When WSi2O6 (space group #15) is calculated with PBEsol, the mean atomic volume is 11.4 Å³/atom.